Simulation summary

1. chalcopyrite AgInTe2, substitutional Au on the In site, substituted fraction x = 1/8: r2SCAN substitution energy E_sub 1.84 eV
2. tetragonal PdNi6 in No. 139, substitutional Au on the Ni site (site 2 of 3), substituted fraction x = 1/30: PET-OMat-S (machine-learned potential) substitution energy E_sub 0.37 eV
3. Ba2Au3Si in Pmm2, Ga substituting for Au (next to 2 Si), 1 in 12: r²SCAN+rVV10+SOC (remark: doubtful: it includes the strain energy of another functional's geometry) substitution energy E_sub 0.16 eV
4. rhombohedral TaRe3S4Te4 in No. 160, substitutional As on the S site (next to 3 Re), substituted fraction x = 1/16: r2SCAN substitution energy E_sub 1.16 eV
5. monoclinic Zn2STe in No. 8, substitutional Sb on the Te site (site 2 of 3), substituted fraction x = 1/9: HSE06 substitution energy E_sub 1.67 eV
6. SrAg2SiTe4 in I222, Sb substituting for Si, 1 in 4: r²SCAN+D4 substitution energy E_sub 1.15 eV
7. orthorhombic CaMg5Ga2 in No. 71, substitutional Ge on the Ga site, substituted fraction x = 1/6: AM05 (remark: doubtful: it includes the strain energy of another functional's geometry) substitution energy E_sub -0.29 eV
8. trigonal YSc2 in No. 164, substitutional Zr on the Y site, substituted fraction x = 1/9: PET-MAD-S 1.6 (machine-learned potential) substitution energy E_sub 0.05 eV